First-principles data

r²SCAN gives germanium incorporated on the aluminum sublattice in rhombohedral TiNbRu4Al2 (R-3m) (on 1 of 8 sublattice sites) (remark: doubtful) a D(E) averaged from about 0.4 eV below to about 0.4 eV above E_F of 0.361 states/eV per atom.
GFN1-xTB (tight binding) gives monoclinic Si3Ge2C (Pm) a D(E) averaged from about 0.4 eV below to about 0.4 eV above E_F of 0.159 states/eV per atom and an enthalpy of mixing ΔH_mix from the Pm end members SiGe and SiC of 94.90 meV/atom.
WC predicts that monoclinic CoCu4 (C2/m) has a D(E) averaged from about 0.4 eV below to about 0.4 eV above E_F of 0.699 states/eV per atom, a degree of spin polarisation around E_F of -51.31 % and a highest spin moment of any atom of 1.402 μB.
PBEsol gives rhombohedral Ru2CoNiAl4 (R-3m) (remark: doubtful) a D(E) averaged from about 0.4 eV below to about 0.4 eV above E_F of 0.245 states/eV per atom.